a Ge dangling bond (backed by two Si and one Ge) near the interface of SiO2 on relaxed Si0.25Ge0.75(001), 1.4 Å into the Si0.25Ge0.75 from interface 1, total charge 0, reaction: Ge• + HCl → Ge-Cl + H; RPBE (remark: one path at one site in one model; the released atom ends up bonded, not free; not checked against measurements); relative energy of the initial state (zero: separated neutral dangling bond and HCl gas molecule): 1.55 eV; ΔE_TS vs. DB⁰ + HCl(g): 2.22 eV; E_FS − E(DB⁰) − E(HCl, gas): 1.27 eV